First-principles data

Within r2SCAN, Tl4BaSCl4 (space group I4/m) is found to have an E_f of -1.45 eV/atom.
Rb2PtI5 (space group P4/mmm) was studied in r²SCAN+rVV10, where its calculated density equals 4.96 g/cm³, its signed distance to the hull of all other phases (positive above) equals 34 meV atom⁻¹ and its cohesive energy equals 2.83 eV/atom.